Simulation summary

formula & space group & system & theory & volume [Å³ per atom] \\
\hline
GaAlN2 & R3m & uniaxially strained by -1% along [1-100] & DFT-PBEsol & 11 \\